Computed values

According to HSE06, Al on Ga's site next to Zn on Ga's site in wurtzite GaN (P63mc) (charge 0, spin 1/2, about C1 symmetry, nucleus: Ga with 4 N at 1.93 to 1.96 Å, 1.95 Å from the atom with the most spin, the 3rd highest in isotropic coupling's size of 3 such) (remark: the isotropic part lacks core polarization) has a smallest-magnitude principal value of the ⁶⁹Ga hyperfine tensor of -86.0 MHz, an intermediate-magnitude principal value of the ⁶⁹Ga hyperfine tensor of -90.2 MHz and a ⁶⁹Ga principal hyperfine coupling constant (largest in magnitude) of -90.7 MHz.
At the HSE06 level, Au on Ga's site in β-Ga2O3 (C2/m) (charge -1, spin 1/2, on the Ga site with 6 O at a mean 2.00 Å, about C1 symmetry, nucleus: Ga with 4 O at 1.80 to 1.86 Å, 3.38 Å from the atom with the most spin) (remark: the isotropic part lacks core polarization) shows a smallest-magnitude principal value of the ⁶⁹Ga hyperfine tensor of 9.09 MHz, an intermediate-magnitude principal value of the ⁶⁹Ga hyperfine tensor of 9.71 MHz and a ⁶⁹Ga principal hyperfine coupling constant (largest in magnitude) of 15.3 MHz.